Simulation summary

crystal, space group, case, method, remark, result
ordered Hg0.25Mg0.75Te, Amm2, -1% axial strain in the [001] direction, DFT-LDA, -, "energy relative to the unstrained structure 0.204 meV atom⁻¹; uniaxial stress (+ tensile, − compressive) -0.194 GPa"
B2AsP, Cm, -, RPA@r2SCAN, -, formation energy from the elements -0.31 eV atom⁻¹
Ga5PAsSb3, R3m, -, GGA-PBEsol, -, formation energy from the elements -0.16 eV atom⁻¹
ZnZr2N, R-3m, -, GGA-PBEsol, without LO-TO splitting, top zone-centre optical mode 525 cm⁻¹
ordered Sn0.5Ge0.25Si0.25, R3m, -3% isotropic strain within the (0001) plane, r2SCAN meta-GGA, -, cell length a 4.163 Å; c 21.30 Å; mass per unit volume 5.269 g/cc; mean NN distance 2.578 Å; smallest first-neighbour distance of silicon 2.568 Å; first-shell Si bond distance (max.) 2.596 Å
Zn2Pt3Ta, P4/mmm, -, PET-OMat-S (machine-learned potential), -, B0 181 GPa
ordered ZnS0.2Te0.8, Imm2, -, PET-OMAD-S (machine-learned potential), -, B0 52 GPa
V2K2Br5Cl, Amm2, using the Rb2V2Br5Cl cell parameters, DFT-LDA, -, net magnetic moment μ 0.60 μB per atom
InGeTe2, R-3m, -1.5% isotropic strain within the (0001) plane, HSE06 hybrid DFT, -, volume per atom 27.7 A^3/atom
PtZrHfTe6, Cm, -, rVV10, -, volume per atom 30.4 A^3/atom
Zn2PdLaCa, Imm2, +1.2% isotropic strain within the (100) plane, HSE06 hybrid DFT, -, "near-Fermi-level density of states (DOS, window half-width ≈ 0.2 eV) 0.618 states/eV per atom; energy relative to the unstrained structure 1.779 meV atom⁻¹; mean in-plane stress (negative in compression) 0.996 GPa"
Be2Zn3CdSe2Te4, C2, +1% uniaxial strain along [100], PET-OMat-S (machine-learned potential), without LO-TO splitting, top zone-centre optical mode 449 cm⁻¹